DFT results

1. Cd2F6Mg (P-31m, #162): r2SCAN ρ_calc 5.107 g cm⁻³, mean NN distance 2.065 angstrom, a 5.530 angstrom, cell parameter along the c axis 4.458 angstrom, ⟨dNN⟩ (Cd site, 6-fold coordination) 2.236 angstrom